compound  case  theory  remark  initial-state Bader charge of Hf (no core hole) [e]  Bader charge of Hf with the core hole (hole charge included) [e]
amorphous HfO₂ with a surface OH density of 6.7 nm⁻²  surface Hf atom (bonded to 6 O, and to N of the adsorbate; 3.2 Å below the adsorbate-free surface's top heavy atom) beside intact adsorbed SiH3(NEt2), adsorbed at a surface density of 0.84 × 10¹⁴ per cm²  r2SCAN on r2SCAN+rVV10 geometries  one small patch, and a learned potential made the glass  2.62  2.75